Computed values

- Co5Pd (Amm2), -1.5% biaxial strain in the (001) plane: DFT (PBEsol) (remark: doubtful) energy relative to the unstrained cell 6.819 meV/atom
- wurtzite MgO (P63mc), -3% biaxial strain in the (11-20) plane: MACE-MPA-0 (machine-learned potential) energy relative to the unstrained cell 10.37 meV/atom, mean in-plane stress, positive in tension -4.160 GPa
- Mo4SSe7 (Pm), +2.4% uniaxial strain along [100], other dimensions held: PET-MAD-S 1.6+D3(BJ) (machine-learned potential) energy relative to the unstrained cell 5.966 meV/atom, uniaxial stress, positive in tension 3.835 GPa
- PtNiSi2 (Pmn2_1), +3% uniaxial strain along [010], other dimensions held: CHGNet 0.3.0 (machine-learned potential) energy relative to the unstrained cell 7.619 meV/atom, uniaxial stress, positive in tension 5.755 GPa
- Fe2Pt3Ni3 (P4mm), +2% biaxial strain in the (001) plane, other dimensions held: PET-OMat-S (machine-learned potential) energy relative to the unstrained cell 13.14 meV/atom, mean in-plane stress, positive in tension 7.831 GPa
- Zr2Mo2C3Si (P6_3mc), +1.5% uniaxial strain along [1-100]: PET-MAD-S 1.6 (machine-learned potential) energy relative to the unstrained cell 2.260 meV/atom, uniaxial stress, positive in tension 3.715 GPa
- Pt2PdNiSi4 (Pm), -1.5% biaxial strain in the (010) plane: PET-OMat-S (machine-learned potential) energy relative to the unstrained cell 3.498 meV/atom, mean in-plane stress, positive in tension -2.603 GPa
- LiBiTi2O6 (R3), +2% biaxial strain in the (0001) plane: r2SCAN+SOC energy relative to the unstrained cell 7.556 meV/atom, mean in-plane stress, positive in tension 5.126 GPa
- β-CuCl, +2% uniaxial strain along [1-100]: DFT (PBE) energy relative to the unstrained cell 0.645 meV/atom, uniaxial stress, positive in tension 0.612 GPa
- m-ZrO2, +1.6% biaxial strain in the (010) plane: rigid-ion Morse (force field) energy relative to the unstrained cell 3.324 meV/atom, mean in-plane stress, positive in tension 2.587 GPa
- Pd6AlBBi (P-6), -3.6% uniaxial strain along [0001]: PET-OMat-S (machine-learned potential) energy relative to the unstrained cell 4.904 meV/atom, uniaxial stress, positive in tension -3.046 GPa
- Sn2GeSi7 (Cm), +2% biaxial strain in the (010) plane: PET-OMat-S (machine-learned potential) energy relative to the unstrained cell 8.591 meV/atom, mean in-plane stress, positive in tension 2.902 GPa
- SnSiGe2 (R3m), -3% biaxial strain in the (0001) plane: GFN1-xTB (tight binding) energy relative to the unstrained cell 18.34 meV/atom, mean in-plane stress, positive in tension -3.689 GPa
- tetragonal Ag2HgI4, +2.4% biaxial strain in the (001) plane: DFT (PBEsol) energy relative to the unstrained cell 2.166 meV/atom, mean in-plane stress, positive in tension 0.393 GPa
- LaCeNiO4 (I4mm), +1.5% biaxial strain in the (001) plane: PET-OMat-S (machine-learned potential) (remark: doubtful: it relaxed to a cell whose proportions differ from the given one's by over 8%) energy relative to the unstrained cell 3.636 meV/atom, mean in-plane stress, positive in tension 2.853 GPa
- LiBaGaP2 (I-4m2), -1% uniaxial strain along [001]: DFT (PBEsol) energy relative to the unstrained cell 0.556 meV/atom, uniaxial stress, positive in tension -0.818 GPa